Computed values

monoclinic FeNbO₂F₄ in Pc, no. 7
functional: r²SCAN+U+rVV10
maximum local magnetic moment: 4.05 μ_B
magnetization: 0.00 T
magnetic energy difference ΔE = E_other − E_FM (lowest-energy other order): -52 meV per magnetic atom

orthorhombic Cu₂SiO₄ in Fddd, no. 70
functional: r²SCAN+U
maximum local magnetic moment: 0.72 μ_B
magnetization: 0.00 T
magnetic energy difference ΔE = E_other − E_FM (lowest-energy other order): -10 meV per magnetic atom

CrPoAt in P21/m
functional: r²SCAN+rVV10
maximum local magnetic moment: 3.43 μ_B
magnetization: 0.00 T
magnetic energy difference ΔE = E_other − E_FM (lowest-energy other order): -14 meV per magnetic atom

triclinic Ni₃NbO₆ in P1̄, no. 2
functional: r²SCAN+U
maximum local magnetic moment: 1.71 μ_B
magnetization: 0.06 T
magnetic energy difference ΔE = E_other − E_FM (lowest-energy other order): -52 meV per magnetic atom